## cubic PbZrO3 (Pm-3m)
r2SCAN meta-GGA results
net magnetic moment: 0.00 μB/atom